Calculated properties

[GGA-PBEsol] RhPt2Al3, film with its surfaces parallel to the (110) planes, about 8 Å thick: a-axis lattice constant = 4.117 Å, b lattice parameter = 9.865 Å, nearest-neighbor distance averaged over all atoms = 2.571 Å, geometric thickness (center to center of the outermost atoms) = 6.401 Å
[r2SCAN+SOC] Y3Au2Zn3 (space group #63): DOS within ~0.4 eV of E_F = 0.690 states/eV per atom
[r²SCAN] (0001)-oriented Sc2Hf2Zr surface (space group #166), 13.0 Å film: surface formation energy = 2.12 J m-2
[DFT-LDA] CoIn8 (space group #157), Mg_In (next to 9 In), 1 in 24: DOS within ~0.4 eV of E_F = 0.554 states/eV per atom